At the HSE06 level, LaAlSe2 (space group Pmn2_1) shows a formation energy from the elements of -1.51 eV per atom.
At the LDA level, CdZn4Se4Te (space group Imm2) (remark: doubtful: it includes the strain energy of another functional's geometry) shows a formation energy from the elements of -0.56 eV per atom.
At the mBEEF level, AlPOTe2Se (space group P1) shows a formation energy from the elements of -0.80 eV per atom.
According to TM, Ga5Al3Sb4As4 (space group Amm2) (remark: doubtful: it includes the strain energy of another functional's geometry) has a formation energy from the elements of -0.17 eV per atom.
According to GAM, ZrRh3B (space group Pm-3m) has a formation energy from the elements of -0.74 eV per atom.
At the HSE06 level, InY2Ag (space group P4/mmm) shows a formation energy from the elements of -0.51 eV per atom.
At the HSE06 level, CSi5 (space group C2/m) shows a formation energy from the elements of 0.17 eV per atom.
According to PBEsol, Pd6Ge2S (space group P-62m) has a formation energy from the elements of -0.44 eV per atom.
At the SevenNet-l3i5 (machine-learned potential) level, MgHfCuZn (space group F-43m) shows a formation energy from the elements of -0.14 eV per atom.
At the HSE06 level, NaCuHgSnS4 (space group I-4) shows a formation energy from the elements of -0.57 eV per atom.
According to optB88-vdW, HfSnS2Te2 (space group P3m1) has a formation energy from the elements of -0.77 eV per atom.
At the SevenNet-l3i5+D3(BJ) (machine-learned potential) level, Cs2OsO2F4 (space group C2/m) shows a formation energy from the elements of -2.09 eV per atom.